{"compound": "rearranged form of α-cristobalite SiO2(101) with NH2", "system": "recoil ejection of H from the surface, kick along the outward normal to the H atom, which has 1 H-N bond to the surface and is outermost, 1.63 nm² cell at 0 K, one trajectory after a recoil of 5.469 eV", "method": "r²SCAN molecular dynamics", "greatest force pulling the H back [eV/Å]": 5.66, "rise of the H at the greatest force [Å]": 0.44, "angle of its flight from the normal (as the H comes clear) [degrees]": 33, "kinetic energy of its lateral motion (as the H comes clear) [eV]": 0.07, "kinetic energy of the slab (as the H comes clear) [eV]": 0.17, "largest displacement in the slab (as the H comes clear) [Å]": 0.67}
{"compound": "a-InGaZnO4 model prepared by cooling at 3 K/ps", "system": "Zn atom (bonded to 4 O; 3.71 Å from the defect) at an O vacancy holding two H (charge +2; as one H on metal and a hydroxyl; the missing O was bonded to 1 In, 1 Ga and 1 Zn; nearest metals In at 2.0 Å, Ga at 2.0 Å, Zn at 2.5 Å, Zn at 2.9 Å and Ga at 2.9 Å)", "method": "DFT-r2SCAN", "remark": "not checked against measurements; a learned potential made the glass; without the cell's charged background, about 0.2 eV higher per unit of positive charge; with the core hole its sign may differ", "initial-state Zn 1s binding-energy shift (relative to its element's mean in the defect-free film) [eV]": 0.14, "initial-state Zn 1s binding-energy shift (relative to the same atom without the defect) [eV]": -0.01}